{"formula": "trigonal CdSb4Te7", "sg": "No. 164", "xc": "rVV10", "density [g/cm³]": 6.204, "mean distance to the nearest neighbour [Å]": 3.078, "lattice constant a [Å]": 4.412, "lattice constant c [Å]": 23.70, "mean distance from the Cd site to its 6 nearest neighbours [Å]": 3.069}
{"formula": "GaS (gallium(II) sulfide)", "case": "atomically thin sheet, constrained to the GaSe lattice", "xc": "DFT (PBEsol)", "electron affinity [eV]": 4.49}
{"formula": "baddeleyite-type titanium dioxide", "sg": "No. 14", "measured": "TiO2 (anatase, I41/amd): band gap 3.2 eV (bulk value)", "xc": "HSE06+D3(BJ)-ATM", "calculated band gap [eV]": 3.86}
{"formula": "tetragonal ZnCr2O4 (zinc chromite)", "sg": "No. 141", "case": "ε_biax = +0.75% in the (001) plane", "xc": "DFT (PBEsol)", "hole mass (harmonic mean over directions) [m_e]": 2.360, "largest spin moment on one atom [μB]": 2.699, "energy relative to the unstrained cell [meV/atom]": 0.771, "mean in-plane stress, positive in tension [GPa]": 1.903}
{"formula": "rhombohedral Zn3InScO6", "sg": "No. 160", "xc": "DFT (PBEsol)", "calculated band gap [eV]": 1.29}
{"formula": "Re3S4Se2", "case": "atomically thin sheet", "xc": "SCAN", "remark": "doubtful", "work function [eV]": 4.15}
{"formula": "GeCl2 (germanium dichloride)", "case": "atomically thin sheet", "xc": "DFT (r2SCAN)", "lowest optical phonon at the zone centre (negative if imaginary) [cm⁻¹]": -48.19}
{"formula": "cubic BN (boron nitride)", "sg": "No. 216", "xc": "PBE+SOC", "hole mass (harmonic mean over directions) [m_e]": 0.524}
{"formula": "alpha-Ga4GeO8", "sg": "C2/m", "xc": "DFT (PBEsol)", "hole mass (harmonic mean over directions) [m_e]": 3.123}
{"formula": "tetragonal GaBP2", "sg": "No. 115", "xc": "DFT (LDA)", "remark": "without LO-TO splitting", "highest zone-center phonon [cm-1]": 677}
{"formula": "fcc aluminum", "measured": "bulk modulus 70 GPa", "xc": "SevenNet-l3i5 (machine-learned potential)", "bulk modulus [GPa]": 76}
{"formula": "rocksalt lithium chloride", "sg": "No. 225", "measured": "static permittivity 12 (NaCl type, infrared reflectivity oscillator fit)", "xc": "DFT (PBE)", "static dielectric constant": 14.9}